First-principles data

| Formula | Space group | System | Theory | Remark | Mean atomic volume [Å³ per atom] |
|---|---|---|---|---|---|
| HfPSbW | Imm2 | (001) in-plane biaxial strain of -1.2% | PET-MAD-S 1.6 (machine-learned potential) | - | 18.6 |
| YCrO3 (yttrium chromite) | R3c | - | SevenNet-0 (machine-learned potential) | - | 11.6 |
| MgCd2ZnSe4 | R3m | - | LDA | doubtful: the cell isn't fully relaxed | 25.6 |
| CsKBrI | P4mm | +1% biaxial strain in the (100) plane | PBEsol | - | 47.2 |
| Ge3HMg5 | I4/mcm | - | PBE | - | 17.9 |
| ordered Sr0.5Ca0.5TiO3 | P4mm | (001) in-plane biaxial strain of +3.6% | r2SCAN | - | 12.4 |
| CdO2Sn | P4/nmm | - | PET-OMat-S+D3(BJ) (machine-learned potential) | - | 16.0 |
| ordered GaTe0.5Se0.5 | R3m | (0001) in-plane biaxial strain of -1.5% | MACE-MPA-0+D3(BJ) (machine-learned potential) | - | 26.4 |
| ordered Sn0.25Ge0.125Si0.625 | Cmm2 | - | PBEsol | - | 23.6 |
| SiGe | P-6m2 | -0.8% uniaxial strain along [11-20] | GFN1-xTB (tight binding) | - | 22.9 |
| CaGeO6Ti2 | Fm-3m | at 3 GPa | PBEsol | - | 11.2 |
| Al3NAs2 | I-4m2 | - | PBEsol | - | 17.7 |
| HfMoO5 | Cm | Cm ordering, 71% unlike pairs | PET-MAD-S 1.6 (machine-learned potential) | - | 14.4 |
| ε-FeSi | P213 | at 8 GPa | r2SCAN | - | 10.4 |
| C3GeSi3Sn | P3m1 | (0001) in-plane biaxial strain of -1% | rev-vdW-DF2 | - | 14.0 |
| HfO6Ti2 | C222 | - | PBE | - | 21.6 |